Simulation summary

At the r2SCAN meta-GGA level, Li₂PtH₄ (I4/mmm, No. 139) shows a reciprocal of the direction-averaged inverse hole effective mass of 1.257 mₑ.